Calculated properties

HSE06 run on α-quartz O₂Si, substitutional Al on the Si site next to F in an interstitial position (Al_Si–Fᵢ), charge +1, spin 1/2, about C1 symmetry, nucleus: O with 1 Si at 1.62 Å and 1 Al at 1.69 Å, 2.63 Å from the atom with the most spin (remark: a lower, rearranged state exists; HSE06, which gave the structure, may spread the hole too far) finished: isotropic ¹⁷O hyperfine coupling a = -17.7 MHz, axial ¹⁷O hyperfine coupling b (A∥ = a + 2b) = -46.8 MHz, quadrupole coupling eQVzz/h of ¹⁷O = 5.61 MHz, field-gradient asymmetry η = 0.38, net spin on the atom (in its Voronoi cell) = 0.286 electrons, net s spin on the atom (in its PAW sphere) = 0.004 electrons